non-crystalline InGaZnO4, O atom (bonded to 1 In, 1 Ga and 2 Zn; 3.47 Å from the defect) at interstitial H (charge -1; as a hydroxyl; nearest metals Zn at 2.5 Å, Zn at 2.6 Å, In at 2.6 Å, In at 2.8 Å and Ga at 2.9 Å); LAK on r2SCAN geometries (remark: such values missed their lab check; a learned potential made the glass; metals trap two of the electrons, and in HSE06 such forms are almost never as stable as charge +1; includes a lasting rearrangement of the glass); nuclear quadrupole coupling constant C_Q of ¹⁷O -2.42 MHz
amorphous phase of In-Ga-Zn-O with 1:1:4 cation stoichiometry, O atom (bonded to 2 Ga and 1 Zn; 2.90 Å from the defect) at an O vacancy holding one H (charge -1; as H on metal; the missing O was bonded to 1 In and 3 Zn; nearest metals Zn at 1.6 Å, Zn at 1.8 Å, In at 2.0 Å, Zn at 2.1 Å and Zn at 3.5 Å); HSE06 on r2SCAN geometries (remark: such values missed their lab check; a learned potential made the glass; it may ionize in a larger cell; metals trap two of the electrons, and in HSE06 such forms are almost never as stable as charge +1); nuclear quadrupole coupling constant C_Q of ¹⁷O 3.85 MHz